{"compound": "single Ta atom on a pristine 2D GaSe sheet, one monolayer thick and freestanding", "method": "r²SCAN+rVV10", "remark": "this method missed its lab check; the highest hop lies on one face, not in the crossing", "transition-state energy for penetration relative to the free atom [eV]": -1.33, "E_f of the penetration transition state (μ_Ta = bulk Ta) [eV]": 6.98}
{"compound": "Cr adatom on free-standing DV-graphene with 4 rim C atoms exchanged for O", "method": "RPBE on r²SCAN+rVV10 geometries", "remark": "the same calculation in r2SCAN+rVV10 missed its lab check; may not be converged", "transition-state energy for penetration relative to the free atom [eV]": 0.80, "energy at the top of the pass-through path measured from the adatom state on the pristine monolayer [eV]": 0.75}
{"compound": "isolated Re atom on a suspended pristine 1H-WS₂ monolayer", "method": "HSE06+rVV10 on r²SCAN+rVV10 geometries", "remark": "the same calculation in r2SCAN+rVV10 missed its lab check; a second code binds it more weakly", "transition-state energy for penetration relative to the free atom [eV]": 1.02}
{"compound": "isolated Zn atom on a suspended pristine 1T-HfSe₂ monolayer", "method": "r²SCAN+rVV10", "remark": "this method missed its lab check; may not be converged", "transition-state energy for penetration relative to the free atom [eV]": 2.45, "E_f of the penetration transition state (μ_Zn = bulk Zn) [eV]": 4.13}
{"compound": "Sr adatom on free-standing DV-graphene with 4 rim C atoms exchanged for O", "method": "HSE06+rVV10 on r²SCAN+rVV10 geometries", "remark": "the same calculation in r2SCAN+rVV10 missed its lab check; the highest hop lies on one face, not in the crossing", "transition-state energy for penetration relative to the free atom [eV]": -0.70, "energy at the top of the pass-through path measured from the adatom state on the pristine monolayer [eV]": 0.32}
{"compound": "isolated Li atom on substrate-free 1H-TaS₂ single layer with a through-thickness S divacancy, one S atom missing from each face at the same lateral site", "method": "r²SCAN+rVV10 on rev-vdW-DF2 geometries", "remark": "this method missed its lab check; noisy, as this method makes the sheet falsely magnetic", "transition-state energy for penetration relative to the free atom [eV]": -0.26, "energy at the top of the pass-through path measured from the adatom state on the pristine monolayer [eV]": 3.26}
{"compound": "one Se atom on free-standing monolayer 1H-WS2 with one S vacancy in the upper face", "method": "r²SCAN+rVV10", "remark": "r2SCAN+rVV10 missed the one such barrier measured; bonds of the sheet break open; the guest pulls one of the sheet's atoms from its place", "transition-state energy for permeation relative to the free atom [eV]": 3.03}
{"compound": "one Ir atom on free-standing monolayer 1T-PtSe2 with one Se vacancy in the upper face", "method": "r²SCAN+rVV10", "remark": "this method missed its lab check; may not be converged", "transition-state energy for penetration relative to the free atom [eV]": -2.41, "E_f of the penetration transition state (μ_Ir = bulk Ir) [eV]": 5.17, "energy at the top of the pass-through path measured from the adatom state on the pristine monolayer [eV]": 1.42}
{"compound": "one Ir atom on free-standing pristine monolayer GaSe", "method": "RPBE on r²SCAN+rVV10 geometries", "remark": "the same calculation in r2SCAN+rVV10 missed its lab check; may not be converged", "transition-state energy for penetration relative to the free atom [eV]": -1.27}
{"compound": "single Ru atom on bicrystalline freestanding monolayer h-BN, 21.8° tilt boundary, 5-7 ring structure with N-N bonds", "method": "HSE06+rVV10 on r²SCAN+rVV10 geometries", "remark": "the same calculation in r2SCAN+rVV10 missed its lab check; the highest hop lies on one face, not in the crossing", "transition-state energy for penetration relative to the free atom [eV]": 0.61, "energy at the top of the pass-through path measured from the adatom state on the pristine monolayer [eV]": 1.41}
{"compound": "Zn adatom on porous free-standing graphene lacking one six-atom ring, the 6 dangling-bond edge atoms each capped by one F", "method": "rev-vdW-DF2 on r²SCAN+rVV10 geometries", "remark": "the same calculation in r2SCAN+rVV10 missed its lab check", "transition-state energy for penetration relative to the free atom [eV]": 3.45, "energy at the top of the pass-through path measured from the adatom state on the pristine monolayer [eV]": 3.58}
{"compound": "single Cr atom on a pristine 2D InSe sheet, one monolayer thick and freestanding", "method": "RPBE on r²SCAN+rVV10 geometries", "remark": "the same calculation in r2SCAN+rVV10 missed its lab check; the top is a crossing of two electronic states", "transition-state energy for penetration relative to the free atom [eV]": -0.30}
{"compound": "free-standing defect-free H-phase MoS₂ monolayer with one Ru adatom, at 6% biaxial tensile strain", "method": "rev-vdW-DF2 on r²SCAN+rVV10 geometries", "remark": "the same calculation in r2SCAN+rVV10 missed its lab check; may not be converged", "transition-state energy for penetration relative to the free atom [eV]": -3.29}
{"compound": "isolated Mo atom on substrate-free 1H-WSe₂ single layer with a same-side Se vacancy pair on nearest-neighbour sites of the upper face", "method": "RPBE on r²SCAN+rVV10 geometries", "remark": "the same calculation in r2SCAN+rVV10 missed its lab check; the top is a crossing of two electronic states", "transition-state energy for penetration relative to the free atom [eV]": -0.27, "energy at the top of the pass-through path measured from the adatom state on the pristine monolayer [eV]": -0.02}
{"compound": "single boron atom on a perfect, unsupported monolayer of hexagonal BN", "method": "rev-vdW-DF2 on r²SCAN+rVV10 geometries", "remark": "r2SCAN+rVV10 missed the one such barrier measured; bonds of the sheet break open; changing places with one of the sheet's atoms may be far easier; partly strain, at r2SCAN+rVV10's lattice constant", "transition-state energy for permeation relative to the free atom [eV]": 1.07}
{"compound": "one S atom on free-standing pristine monolayer h-BN", "method": "RPBE-D3(0) on r²SCAN+rVV10 geometries", "remark": "r2SCAN+rVV10 missed the one such barrier measured; bonds of the sheet break open; partly strain, at r2SCAN+rVV10's lattice constant", "transition-state energy for permeation relative to the free atom [eV]": 5.20}
{"compound": "individual Ta atom on a free-standing 1H-MoS₂ monolayer in which O occupies one S site of the upper S plane", "method": "r²SCAN+rVV10", "remark": "this method missed its lab check", "transition-state energy for penetration relative to the free atom [eV]": -2.03, "E_f of the penetration transition state (μ_Ta = bulk Ta) [eV]": 6.28, "energy at the top of the pass-through path measured from the adatom state on the pristine monolayer [eV]": 1.09}
{"compound": "single nitrogen atom on a perfect, unsupported monolayer of hexagonal BN", "method": "HSE06-D3(BJ) on r²SCAN+rVV10 geometries", "remark": "r2SCAN+rVV10 missed the one such barrier measured; bonds of the sheet break open; changing places with one of the sheet's atoms may be far easier; changing places with one of the sheet's atoms is probably far easier; partly strain, at r2SCAN+rVV10's lattice constant", "transition-state energy for permeation relative to the free atom [eV]": 2.42, "energy relative to ½ N2 (at the transition state for passing through) [eV]": 7.29}
{"compound": "one Al atom on free-standing monolayer 1T-PtS2 with two S vacancies, one in each face and as close as they can be", "method": "rev-vdW-DF2 on r²SCAN+rVV10 geometries", "remark": "the same calculation in r2SCAN+rVV10 missed its lab check; the empty opening is metastable", "transition-state energy for penetration relative to the free atom [eV]": -3.47, "energy at the top of the pass-through path measured from the adatom state on the pristine monolayer [eV]": -1.74}
{"compound": "one Ca atom on free-standing monolayer 1H-MoS2 with two neighbouring S vacancies in the upper face", "method": "rev-vdW-DF2 on r²SCAN+rVV10 geometries", "remark": "the same calculation in r2SCAN+rVV10 missed its lab check", "transition-state energy for penetration relative to the free atom [eV]": 2.25, "energy at the top of the pass-through path measured from the adatom state on the pristine monolayer [eV]": 3.60}
{"compound": "single Re adatom on free-standing monolayer h-BN containing a B monovacancy with its 3 edge atoms substituted by O", "method": "HSE06+rVV10 on r²SCAN+rVV10 geometries", "remark": "the same calculation in r2SCAN+rVV10 missed its lab check; the top is a crossing of two electronic states; a second code binds it more weakly", "transition-state energy for penetration relative to the free atom [eV]": 1.86}
{"compound": "isolated Ga atom on a suspended pristine 1T-ZrS₂ monolayer", "method": "r²SCAN+rVV10", "remark": "this method missed its lab check; may not be converged", "transition-state energy for penetration relative to the free atom [eV]": 1.86, "E_f of the penetration transition state (μ_Ga = bulk Ga) [eV]": 4.89}
{"compound": "one Zr atom on free-standing monolayer 1H-NbS2 with two S vacancies, one in each face and as close as they can be", "method": "rev-vdW-DF2", "remark": "the same calculation in r2SCAN+rVV10 missed its lab check", "transition-state energy for penetration relative to the free atom [eV]": -5.68, "E_f of the penetration transition state (μ_Zr = bulk Zr) [eV]": 0.67, "energy at the top of the pass-through path measured from the adatom state on the pristine monolayer [eV]": 2.34}
{"compound": "one Ag atom on free-standing pristine monolayer 1T-HfS2", "method": "r²SCAN+rVV10", "remark": "this method missed its lab check; may not be converged", "transition-state energy for penetration relative to the free atom [eV]": 1.93, "E_f of the penetration transition state (μ_Ag = bulk Ag) [eV]": 5.09}
{"compound": "one Re atom on suspended single-layer 1H-TaS₂ containing one Ta vacancy", "method": "rev-vdW-DF2", "remark": "the same calculation in r2SCAN+rVV10 missed its lab check; the top is a crossing of two electronic states; a second code binds it more weakly", "transition-state energy for penetration relative to the free atom [eV]": -6.71}
{"compound": "one Ni atom on a free-standing trigonal-prismatic (1H) WSe₂ monolayer missing one Se atom from its upper face", "method": "HSE06+rVV10 on r²SCAN+rVV10 geometries", "remark": "the same calculation in r2SCAN+rVV10 missed its lab check; the path crosses beside the opening", "transition-state energy for penetration relative to the free atom [eV]": -0.54, "energy at the top of the pass-through path measured from the adatom state on the pristine monolayer [eV]": 1.24}
{"compound": "single Hf atom on a pristine 2D InSe sheet, one monolayer thick and freestanding", "method": "rev-vdW-DF2 on r²SCAN+rVV10 geometries", "remark": "the same calculation in r2SCAN+rVV10 missed its lab check; the atom pulls one of the sheet's from its place", "transition-state energy for penetration relative to the free atom [eV]": -3.55}
{"compound": "one Ta atom on free-standing monolayer 1T-PtS2 with one S vacancy in the upper face", "method": "HSE06+rVV10 on r²SCAN+rVV10 geometries", "remark": "the same calculation in r2SCAN+rVV10 missed its lab check; may not be converged", "transition-state energy for penetration relative to the free atom [eV]": -4.28}
{"compound": "one Mo atom on free-standing monolayer 1T-PtS2 with one S vacancy in the upper face", "method": "r²SCAN+rVV10", "remark": "this method missed its lab check", "transition-state energy for penetration relative to the free atom [eV]": -2.01, "E_f of the penetration transition state (μ_Mo = bulk Mo) [eV]": 3.98, "energy at the top of the pass-through path measured from the adatom state on the pristine monolayer [eV]": -0.09}
{"compound": "Al adatom on free-standing 1H-MoS₂ monolayer with a MoS_3 vacancy cut from the upper face, one Mo removed with three of its S neighbours", "method": "r²SCAN+rVV10", "remark": "this method missed its lab check; the top is a crossing of two electronic states", "transition-state energy for penetration relative to the free atom [eV]": -4.25, "E_f of the penetration transition state (μ_Al = bulk Al) [eV]": -0.51, "energy at the top of the pass-through path measured from the adatom state on the pristine monolayer [eV]": -2.67}
{"compound": "one Ru atom on suspended single-layer 1H-WSe₂ containing one W vacancy", "method": "rev-vdW-DF2 on r²SCAN+rVV10 geometries", "remark": "the same calculation in r2SCAN+rVV10 missed its lab check; the saddle is unconfirmed", "transition-state energy for penetration relative to the free atom [eV]": -4.78, "energy at the top of the pass-through path measured from the adatom state on the pristine monolayer [eV]": -2.27}
{"compound": "single W atom on bicrystalline freestanding monolayer h-BN, 21.8° tilt boundary, 5-7 ring structure with N-N bonds", "method": "HSE06+rVV10 on r²SCAN+rVV10 geometries", "remark": "the same calculation in r2SCAN+rVV10 missed its lab check; the highest hop lies on one face, not in the crossing", "transition-state energy for penetration relative to the free atom [eV]": 0.63, "energy at the top of the pass-through path measured from the adatom state on the pristine monolayer [eV]": 0.96}